Computed values

| formula | symmetry | system | theory | remark | result | experimental value |
|---|---|---|---|---|---|---|
| FeN3O3Br | P63mc, #186 | - | HSE06+D3 | doubtful | mean electron mass 6.86 m_e | - |
| NiCo5Ir4 | P4/mmm, #123 | - | r2SCAN | - | volume 13 Å³/atom | - |
| double perovskite barium manganese tungstate | - | - | PBEsol | not the ground state | volume 14 Å³/atom | - |
| Nb3CoNi2Si3 | P3m1 | - | PBEsol | doubtful: the average over energy may be far from the value at the Fermi level itself, and can even change the other way | density of states within about 0.2 eV of the Fermi level 0.499 states/eV per atom | - |
| C2H6Zn | P21/c, #14 | - | r²SCAN+D3(BJ) | - | volume 9 Å³/atom | - |
| hafnium mononitride | P63/mmc, #194 | started as P63/mmc | PBEsol | - | elastic constant C33 581.4 GPa; elastic constant C44 135.5 GPa; Poisson's ratio (Hill average) 0.246; longitudinal speed of sound in a polycrystal 6.064 km/s; transverse speed of sound in a polycrystal 3.518 km/s; elastic Debye temperature 516.6 K | HfN (B1, Fm-3m): Debye temperature = 421 K (calorimetric, computed per mole of metal atoms only, low-temperature specific heat); HfN (cubic, Fm-3m): Poisson's ratio = 0.25 |
| VNi5Cu2 | I4/mmm | - | rMS-RPBEl | doubtful: it includes the strain energy of another functional's geometry | energy of formation -0.1 eV/atom | - |
| C4H9NO4Se | Pc, #7 | +1.6% biaxial strain in the (001) plane | HSE06+BSE | - | binding energy of the lowest direct exciton 2.752 eV | - |